TaNb2ZrS8 [P-6m2, #187] was studied in r2SCAN+D3(BJ), where its ΔEf equals -1.33 eV/atom.